{"compound": "KTaO3", "space_group": "Pm-3m", "experiment": "electron mass = 0.8 m_e (perovskite, density-of-states, Seebeck coefficient)", "method": "LMBJ", "electron effective mass [m_0]": 0.54}
{"compound": "C₄Cl₃CoO₄Ge", "space_group": "R3", "system": "at 0.5 GPa", "method": "HSE06+D3(BJ)", "lowest Γ-point phonon frequency excluding acoustic modes (imaginary reported as negative) [1/cm]": 59.30}